Simulation summary

With PBEsol, we obtain for the (100) surface of Y5Sn3 (I4/mcm) (11.9 Å film) a N(E) within ~0.2 eV of E_F of 1.148 states/eV per atom.
With r2SCAN, we obtain for tetragonal TiNiGe2 (P4/nmm, tetragonal) a N(E) within ~0.2 eV of E_F of 0.708 states/eV per atom.
With HSE03, we obtain for a (10-10) slab of hexagonal Mg6RhBi2 (P-62m, hexagonal) (21.1 Å thick layer) a N(E) within ~0.2 eV of E_F of 0.197 states/eV per atom.
With r2SCAN, we obtain for trigonal ordered Sn0.5Ge1.5C (P3m1, trigonal) a N(E) within ~0.2 eV of E_F of 0.108 states/eV per atom.
Calculations on a (110) slab of tetragonal Ti2CO (I4_1/amd, tetragonal) (4.5 Å thick layer) with r2SCAN yield a N(E) within ~0.2 eV of E_F of 0.502 states/eV per atom.
Calculations on Sc4SiSe3 (I4/mmm) with r2SCAN yield a N(E) within ~0.2 eV of E_F of 0.398 states/eV per atom.
With PBEsol, we obtain for tetragonal EuFe2P2 (I4/mmm, tetragonal) a N(E) within ~0.2 eV of E_F of 0.872 states/eV per atom, a degree of spin polarisation around E_F of 46.67 % and a highest spin moment of any atom of 6.637 Bohr magnetons.
With HSE06, we obtain for a (10-10) slab of trigonal Y3Pd2Zn (P-3m1, trigonal) (8.5 Å thick layer) a N(E) within ~0.2 eV of E_F of 0.501 states/eV per atom.
With vdW-DF2, we obtain for Ta4Ir (I4/m) a N(E) within ~0.2 eV of E_F of 0.602 states/eV per atom.
Calculations on trigonal Ta2Mo (P-3m1, trigonal) with r2SCAN yield a N(E) within ~0.2 eV of E_F of 0.970 states/eV per atom.
With PBEsol+SOC, we obtain for the (110) surface of FePt5Zn4 (P4/mmm) (4.0 Å film) a N(E) within ~0.2 eV of E_F of 0.552 states/eV per atom, a highest spin moment of any atom of 3.086 Bohr magnetons and a largest orbital moment magnitude on any atom of 0.057 Bohr magnetons.
Calculations on a (10-10) slab of hexagonal Y3Ni2CuAl3 (P-62m, hexagonal) (12.1 Å thick layer) with vdW-DF3-opt2 yield a N(E) within ~0.2 eV of E_F of 0.777 states/eV per atom.
Calculations on TiPdNiAl (F-43m) with r2SCAN yield a N(E) within ~0.2 eV of E_F of 0.811 states/eV per atom and a mean magnitude of the group velocity on the Fermi surface of 3.295 10⁵ m/s.
With HSE12, we obtain for a (11-20) slab of trigonal FeCo6Pd (P3m1, trigonal) (3.8 Å thick layer) (remark: doubtful: the run may have ended in a false, metastable or unconverged electronic or spin state) a N(E) within ~0.2 eV of E_F of 0.114 states/eV per atom and a degree of spin polarisation around E_F of 38.64 %.
With r2SCAN, we obtain for a (100) slab of orthorhombic ScZr2In3 (Cmmm, orthorhombic) (6.6 Å thick layer) a N(E) within ~0.2 eV of E_F of 1.125 states/eV per atom.
With LDA, we obtain for a (110) slab of tetragonal Hf2Ru (P4/mmm, tetragonal) (6.8 Å thick layer) a N(E) within ~0.2 eV of E_F of 0.859 states/eV per atom.
With PBEsol, we obtain for tetragonal Y4AuAl3 (P4/mmm, tetragonal) a N(E) within ~0.2 eV of E_F of 0.688 states/eV per atom, a Hill-averaged shear modulus G_H of 34.50 GPa, a VRH-averaged elastic modulus E of 89.43 GPa, a C11 of 98.74 GPa, a C12 of 59.31 GPa and a C13 of 63.19 GPa.
Calculations on a (0001) slab of rhombohedral Ag4Cu (R-3m, rhombohedral) (11.4 Å thick layer) with HSE12s yield a N(E) within ~0.2 eV of E_F of 0.249 states/eV per atom.
With WC, we obtain for a (001) slab of tetragonal Ta6Mo (I4/mmm, tetragonal) (11.5 Å thick layer) a N(E) within ~0.2 eV of E_F of 1.002 states/eV per atom.
With BLYP, we obtain for a slab cut parallel to the (100) plane of Y2AuSi2 (thickness t ≈ 10 Å (ordered-cell indices)) a N(E) within ~0.2 eV of E_F of 0.537 states/eV per atom.
With r2SCAN, we obtain for tetragonal VNi (P4/nmm, tetragonal) a N(E) within ~0.2 eV of E_F of 0.767 states/eV per atom and a mean magnitude of the group velocity on the Fermi surface of 3.074 10⁵ m/s.
Calculations on the (100) surface of MgSc2Au2 (P4/mbm) (15.3 Å film) with r2SCAN (remark: doubtful: the cells may differ in a second way, such as a distortion that only some of them made, so their differences needn't come from the stated change) yield a N(E) within ~0.2 eV of E_F of 0.704 states/eV per atom.
Calculations on the (100) surface of Co3Ni (Pmmn) (7.9 Å film) with mBEEF yield a N(E) within ~0.2 eV of E_F of 0.711 states/eV per atom, a degree of spin polarisation around E_F of -64.15 % and a highest spin moment of any atom of 1.868 Bohr magnetons.
With HSE06, we obtain for orthorhombic PuSi (Pnma, orthorhombic) a N(E) within ~0.2 eV of E_F of 0.340 states/eV per atom, a degree of spin polarisation around E_F of 18.78 % and a highest spin moment of any atom of 4.997 Bohr magnetons.